Calculated properties

According to r²SCAN, CaPbS$_{2}$ (calcium lead sulfide) (I4$_{1}$/amd, no. 141) has a compression modulus of 59 GPa.
At the r²SCAN level, CoNi$_{3}$Si$_{8}$ (cobalt nickel silicide) (C2/m, no. 12) shows a compression modulus of 179 GPa.
According to r2SCAN+D4, TiTe (titanium telluride) (P4/nmm, no. 129) has a compression modulus of 46 GPa.
At the r2SCAN+rVV10 level, calcite-type GaBO3 (R-3c) shows a compression modulus of 220 GPa.
According to r²SCAN, KYHf$_{3}$CN$_{4}$ (R-3m, no. 166) has a compression modulus of 158 GPa.
According to r2SCAN+rVV10, Ta$_{4}$C$_{3}$P (P6$_{3}$/mmc, no. 194) has a compression modulus of 300 GPa.
At the r²SCAN level, KDyF$_{4}$ (potassium dysprosium fluoride) (P4/mmm, no. 123) shows a compression modulus of 73 GPa.
At the r²SCAN level, GdCuO$_{3}$ (gadolinium copper oxide) (Pbcm, no. 57) shows a compression modulus of 141 GPa.
According to GGA-PBEsol, Y$_{6}$Al$_{2}$O (yttrium aluminum oxide) (Fm-3m, no. 225) has a compression modulus of 68 GPa.
At the r²SCAN level, Ag$_{2}$PbTe$_{2}$ (silver lead telluride) (P-3m1, no. 164) shows a compression modulus of 48 GPa.
According to r²SCAN, Bi$_{2}$CdSnS$_{5}$ (bismuth cadmium tin sulfide) (P3m1, no. 156) has a compression modulus of 29 GPa.
According to r2SCAN+U, Mn$_{2}$V$_{3}$F$_{10}$ (manganese vanadium fluoride) (C2/m, no. 12) has a compression modulus of 46 GPa.